DFT results

compound; symmetry; case; functional; electron affinity χ [eV]
beta-Ge3N4; P63/m; (0001) surface, 6.2 Å film; HSE06@PBE; 4.65
orthorhombic MgSiN2 (100); -; 13.3 Å film; DFT (PBE); 2.57